Calculated properties

rVV10 gives C<sub>9</sub>H<sub>7</sub>As<sub>3</sub> [P-1] a cell volume per atom of 14 A^3/atom.

r²SCAN gives K<sub>4</sub>Cd<sub>4</sub>As<sub>2</sub>BiSb [I4mm] (-3.6% biaxial (110) strain at constant perpendicular cell length) a strain-induced change in total energy of 18.18 meV atom⁻¹ and an average in-plane stress (tensile positive) of -2.967 GPa.

PET-OMat-S+D3(BJ) (machine-learned potential) gives ordered Li<sub>3</sub>As<sub>0.5</sub>Sb<sub>0.5</sub> [P-6m2] an elastic stiffness constant C<sub>44</sub> of 21.21 GPa, a Poisson's ratio ν<sub>H</sub> in the Hill approximation of 0.153, a polycrystalline longitudinal sound velocity of 5.114 km s⁻¹, a shear sound speed (polycrystalline) of 3.272 km s⁻¹ and a Debye temperature (elastic) of 420.4 K.

PBEsol predicts that Sr6SnSiO2 [P4/mmm] (on the lattice of Ca6SnSiO2) has a bulk modulus B<sub>0</sub> of 113 GPa.

PBEsol predicts that InGa<sub>5</sub>AsBi<sub>5</sub> [P3m1] has an electronic DOS in a window of about ±0.4 eV centered on the Fermi energy of 0.109 states/eV per atom.

CHGNet 0.3.0+D3(BJ) (machine-learned potential) gives CSe2 [P42/mnm] (at 1 GPa) (remark: doubtful: it relaxed to a cell whose proportions differ from the given one's by over 8%) a cell volume per atom of 28 A^3/atom.

HSE06+D3 predicts that C2H8MgN2O4S2 [P21/c] (at 4 GPa) has a calculated E<sub>g</sub> of 5.3 eV.

PBEsol gives BeAg2GeTe3S [P1] a calculated E<sub>g</sub> of 0.4 eV.